First-principles data

We ran PBEsol on Cu2NiTa (P4/mmm, #123) and found that its lowest optical phonon at the zone centre (negative if imaginary) is 136.5 cm⁻¹. We ran PET-MAD-S 1.6 (machine-learned potential) on Al4ScTa (F-43m, #216) and found that its lowest optical phonon at the zone centre (negative if imaginary) is 143.3 cm⁻¹.